Computed values

| Compound | Space group | System | Theory | Remark | Result |
|---|---|---|---|---|---|
| Y2ScIn3Se6 | C2/m | Cd substituting for In (site 2 of 2), 1 in 12 | hybrid DFT (HSE06) | doubtful: it includes the strain energy of another functional's geometry | substitution energy E$_{sub}$ 0.77 eV |
| LaVO3 | Pnma | H substituting for O (5-fold site), 1 in 24 | HISS | not the ground state | total magnetic moment per cell 17 μ_B; maximum local spin moment 2.116 μ_B |
| CoTe$_{2}$ (110) | C2/m | d$_{slab}$ = 10.0 Å | HSE12s | doubtful: it includes the strain energy of another functional's geometry | specific surface energy 0.75 J m-2 |
| HfIrCoAl | F-43m | - | hybrid DFT (HSE06) | - | net magnetic moment μ 0.25 μ_B/atom |
| D4 AgSbTe$_{2}$ (110) | - | d$_{slab}$ = 9.0 Å | hybrid DFT (HSE06) | - | vacuum work function 4.54 eV |
| Ti$_{4}$Nb$_{2}$Mo (001) | P$\bar{1}$ | d$_{slab}$ = 12.1 Å | DFT (PBEsol) | - | vacuum work function 3.99 eV |
| InSbSe | Pm | - | rev-vdW-DF2 | - | volume 33.4 Å3/atom |
| Ti$_{2}$In (010) | Cmcm | d$_{slab}$ = 14.4 Å | DFT (PBEsol) | - | specific surface energy 1.56 J m-2 |